Computed values

Within HSE06, a lanthanum-for-indium substitution (LaIn) in ordered In0.75Al0.25As (space group P-43m) (ordered alloy) is found to have a shortest La–As bond length, q = 0 of 2.85 Å and an off-center displacement of La (charge state 0) of 0.08 Å.